First-principles data

According to HSE06, LiMgGaH6 (P42nm) has a theoretical direct band gap of 3.18 eV.
According to r2SCAN+U, Tl2NiCoCl6 (P4/mmm) has a theoretical direct band gap of 2.63 eV.
According to HSE06, RbK3Pt2Te4 (Cm) has a theoretical direct band gap of 2.27 eV.
At the HSE06 level, stannite CuZn2GaSe4 shows a theoretical direct band gap of 1.86 eV.